Formula & Space group & Method & G-modulus [GPa] & Young's modulus E [GPa] & Poisson's ratio & Density [g/cm^3] & K [GPa] & AU \\
\hline
tetragonal MgAl2Se4 & P-42m & r2SCAN+rVV10 & 22.2 & 57.4 & 0.29 & 3.75 & 45.0 & 1.6 \\